r2SCAN+rVV10 run on bare Cu(111), surface Cu atom (bonded to 9 Cu, and to Cl and Ta of the adsorbate; 0.1 Å above the adsorbate-free surface's top heavy atom; one of 3 alike) beside the adsorbed product of the step TaCl5 → TaCl4* + Cl*, coverage 1.14 per nm² (remark: the product may have lower forms) finished: minimum Cu–Cu bond length = 2.50 Å, maximum bond distance r_max(Cu–Cu) = 2.58 Å, r(Cu_surf–Cl_ads) = 2.47 Å, r(Cu_surf–Ta_ads) = 3.05 Å